Calculated properties

compound; space group; system; functional; remark; formation energy [eV]
Fe3Co2Pt3Ni4; Pm; neutral Ni vacancy (V_Ni) (next to 2 Co, 4 Fe and 6 Ni), 24-atom cell, from the pure elements; MACE-MPA-0 (machine-learned potential); -; 1.85
ordered W0.5Mo0.5; Amm2; neutral Mo vacancy (V_Mo) (site 1 of 3), 36-atom cell, Mo-rich; DFT-HSE06; doubtful: it includes the strain energy of another functional's geometry; 4.11
MgAs2O6; P-31m; neutral O vacancy (V_O), 27-atom cell, from the pure elements; WC; doubtful: it includes the strain energy of another functional's geometry; 3.37
HfSn2SiO8; Immm; neutral O vacancy (V_O) (next to 1 Si), 24-atom cell, from the pure elements; MACE-MPA-0+D3(BJ) (machine-learned potential); -; 4.22
BaSr3Zr4O12; Pm; neutral Sr vacancy (V_Sr) (site 1 of 3), 40-atom cell, from the pure elements; DFT-r2SCAN; -; 9.48
Al2TaNbO8; Cm; neutral Al vacancy (V_Al) (site 1 of 2), 36-atom cell, from the pure elements; r²SCAN+rVV10; doubtful: it includes the strain energy of another functional's geometry; 13.83
Mg2Cd2HgTe5; C2; neutral antisite Te on the Cd sublattice (Te_Cd), 30-atom cell, from the pure elements; optB88-vdW; doubtful: it includes the strain energy of another functional's geometry; 2.38
MgLaCoAl2; P4/mmm; neutral Al vacancy (V_Al), 30-atom cell, from the pure elements; DFT-r2SCAN; -; 2.84
SrCa3Mg4; P4/mmm; neutral Ca vacancy (site 1 of 3), 32-atom cell, from the pure elements; DFT-r2SCAN; -; 1.68
Mg2AuGaSe4; I-42m; neutral antisite Mg on the Au sublattice (Mg_Au), 32-atom cell, from the pure elements; PBEsol+D3; -; -1.60
Y3Sc5N8; Pm; neutral antisite Y on the Sc sublattice (Y_Sc) (site 3 of 5), 32-atom cell, from the pure elements; SevenNet-0 (machine-learned potential); -; 0.58
SrPd2GeP; I4mm; neutral P vacancy (V_P), 25-atom cell, from the pure elements; MACE-MPA-0 (machine-learned potential); -; 1.59
Mg2YAg; Cmcm; neutral antisite Ag on the Mg sublattice (Ag_Mg), 32-atom cell, from the pure elements; DFT-HSE06; doubtful: it includes the strain energy of another functional's geometry; -0.04
Cs5CuBi2; R-3m; neutral Cs vacancy (V_Cs) (14-fold site), 32-atom cell, from the pure elements; r²SCAN+D4; -; 0.76
Bi3AsS3; P2_1/m; neutral As vacancy (V_As), 28-atom cell, from the pure elements; PET-OMat-S (machine-learned potential); -; 1.14
Ti2InN; R3m; neutral In vacancy (V_In), 28-atom cell, from the pure elements; DFT-HSE06; doubtful: it includes the strain energy of another functional's geometry; 1.83
CsCdCl2Br; P4/mmm; neutral Cs vacancy (V_Cs), 40-atom cell, from the pure elements; r²SCAN+D3(BJ); doubtful: it includes the strain energy of another functional's geometry; 6.09
Ga3BNAs3; P1; neutral Ga-on-As antisite (next to 4 Ga), 32-atom cell, from the pure elements; PET-OMat-S (machine-learned potential); -; 1.50
Co4NiCu; P-6; neutral Cu vacancy (V_Cu), 36-atom cell, from the pure elements; MACE-MPA-0 (machine-learned potential); -; 1.32
Nb3Mo; Fm-3m; neutral Nb vacancy (V_Nb) (next to 8 Nb), 32-atom cell, Mo-rich; PET-MAD-S 1.6 (machine-learned potential); -; 1.96
Al4GeSiO10; Amm2; neutral O vacancy (site 1 of 6), 48-atom cell, from the pure elements; DFT-r2SCAN; -; 6.31
Ba3NbFe2O9; P-3m1; neutral Ba vacancy (V_Ba) (site 1 of 2), 30-atom cell, from the pure elements; DFT-HSE06; doubtful: it includes the strain energy of another functional's geometry; 9.51
SrBi2O6; P-31m; neutral Bi vacancy (V_Bi), 27-atom cell, from the pure elements; DFT-r2SCAN; -; 8.81
Ba3Mg4Au4; Immm; neutral B interstitial (B_i), 33-atom cell, from the pure elements; PET-MAD-S 1.6 (machine-learned potential); -; 1.65